DFT-PBEsol run on GeSSe4Sn3Te3, ultrathin sheet (remark: doubtful: the cell and its end members may not have kept one structure) finished: mixing enthalpy ΔH_mix with respect to Sn3GeS4Se4 and Sn3GeTe4Se4 in the same 2D structure = 3.157 meV per atom